First-principles data

Formula & Symmetry & Theory & Remark & Energy of mixing from Ca2Al2O5 and Ca2Ga2O5 in the Fmmm structure [meV/atom] \\
\hline
Ca4AlGa3O10 & Fmm2 & LAK & doubtful: it includes the strain energy of another functional's geometry & 3.954 \\